DFT results

## α-cristobalite SiO₂(101) with 4.9 single Si-OH groups per nm², etch step (*O)3Si(OH) + HF(g) + HF(g) → (*O)3SiF + HF(g) + H2O(g) (HF replacing OH, with a second HF as the proton's relay), lateral cell area of 1.63 nm²
r²SCAN+rVV10 results
Si-F distance of the newly formed bond in the product: 1.57 Å

## Si(100)-2×1 with the dangling bond of every dimer atom saturated by one F, etch step (*Si)2(*SiF)SiF + HF(g) → (*Si)(*SiF)SiF2 + *SiH (HF breaking the Si-Si back bond; biaxially strained by -2%), periodic slab with a lateral area of 1.14 nm²
r²SCAN+rVV10 results
product Si-F bond length (new bond): 1.59 Å
product Si-H bond length (new bond): 1.49 Å